Computed values

Si2N2O with an amorphous structure, reaction Si-N + H2S → Si-SH + H-N of one molecule with one Si-N bond, for one typical Si–N bond of length 1.69 Å, Si bound to 3 N and 1 O, departing N bound to 3 Si, Si–N–Si angles of 121° and 139° to this bond by PBE0-D3(BJ) on r2SCAN+rVV10 geometries (remark: a learned potential made the glass) => calculated supercell bandgap at the Γ point prior to insertion of the molecule 5.38 eV, calculated Eg (supercell, Γ, pre-reaction complex) 5.28 eV
CaMgSi2O6 with an amorphous structure, reaction Mg-O + NH3 → Mg-NH2 + H-O of one molecule with one Mg-O bond, one 1.97 Å Mg–O bond selected for low product energy, attacked Mg with 4 O neighbours, leaving O with 1 Si and 2 Mg neighbours at 112° and 125° to the bond by r2SCAN+rVV10 (remark: a learned potential made the glass; the attacked bond doesn't fully break) => calculated transition-state band gap at Γ 4.53 eV, calculated band gap Eg of the simulation cell (Γ point, product) 4.29 eV
SrTiO3 with an amorphous structure, reaction Sr-O + HF → Sr-F + H-O of one molecule with one Sr-O bond, for cleavage of one typical Sr–O bond of length 2.59 Å, Sr center bound to 7 O, departing O bound to 1 Ti and 3 Sr, angles at O of 106°, 110° and 118° to the bond by r2SCAN+rVV10 (remark: a learned potential made the glass) => calculated supercell bandgap at the Γ point prior to insertion of the molecule 3.48 eV
silicon-rich amorphous SiN:H containing 13 at.% hydrogen (modeled as Si52N56H16), reaction Si-Si + HCl → Si-Cl + H-Si of one molecule with one Si-Si bond, single Si–Si bond (2.43 Å) chosen for a low TS energy, attacked Si with 3 N and 1 Si neighbours, leaving Si with 1 H, 2 N and 1 Si neighbours at angles of 106°, 110° and 117° to the bond by PBE0-D3(BJ) on r2SCAN+rVV10 geometries (remark: the glass is a bond-switching model; the attacked bond doesn't fully break) => calculated band gap Eg of the simulation cell (Γ point, product) 4.21 eV